First-principles data

Compound  Case  Method  Remark  Minimum Al–Al bond length [Å]  Largest bonded Al–Al distance [Å]  Interatomic distance of the Al-Mo bond (substrate to adsorbate) [Å]
Al(111) (clean surface)  surface Al atom (bonded to 8 Al, and to Mo of the adsorbate; 0.1 Å above the adsorbate-free surface's top heavy atom) beside the adsorbed product of the step MoCl4* → MoCl3* + Cl* (earlier: MoCl5 dissociates at its bond to Cl), adsorption density 0.91 nm⁻²  r2SCAN+rVV10  the product may have lower forms  2.66  2.89  2.63